Computed values

| compound | symmetry | system | method | remark | result |
|---|---|---|---|---|---|
| monoclinic ZrO2 | - | F_O-Ca_Zr associate, -1 charge state, on the oxygen site with 3 zirconium neighbors between 2.05 and 2.16 Å | r2SCAN meta-GGA | - | Q_O (Bader, single atom at r = 3.1 Å from the defect centre) -1.31 e; Q_O (Bader, single atom at r = 3.3 Å from the defect centre) -1.36 e; avg. Bader charge (2 O sites, 3.4 Å from defect center) -1.35 e; Q_Zr (Bader, single atom at r = 3.5 Å from the defect centre) 2.64 e; O Bader charge averaged over 2 atoms of the type with the lower signed value among 2 types 3.6 Å from the defect center -1.33 e; O QTAIM charge (single atom, 3.6 Å from the defect centre, higher-valued of 2 site types there) -1.30 e |
| monoclinic HfO2 | P21/c | Y_Hf-S_O associate, +3 charge state, on the oxygen site with 3 hafnium neighbors between 2.04 and 2.14 Å | r2SCAN meta-GGA | - | O Bader charge averaged over 2 atoms of the type with the higher signed value among 2 types 3.1 Å from the defect center -1.23 e; Q_O (Bader, single atom at r = 3.2 Å from the defect centre) -1.36 e; avg. Bader charge (2 O sites, 3.3 Å from defect center) -1.32 e; Q_Hf (Bader, single atom at r = 3.4 Å from the defect centre) 2.59 e; Q_O (Bader, single atom at r = 3.4 Å from the defect centre) -1.31 e; Q_O (Bader, single atom at r = 3.8 Å from the defect centre) -1.35 e |
| silanol-terminated SiO2 (α-cristobalite, (101) face) with 4.9 single ≡Si–OH sites per nm² | - | surface O atom (bonded to Si, and to Si of the adsorbate; accepting an H bond from O; 0.1 Å above the adsorbate-free surface's top heavy atom) beside the adsorbed product of the step O-SiH(NMe2)2* + O3 → O-Si(NMe2)2(OOOH)* (earlier: SiH(NMe2)3 binds at O-H and loses NMe2 as HNMe2), adsorbed at an areal density of 0.61/nm² | r2SCAN on r2SCAN+rVV10 geometries | the product may have lower forms | ground-state Bader charge of O -1.62 e; final-state partial charge on O from Bader analysis, including the charge of the core hole -0.91 e |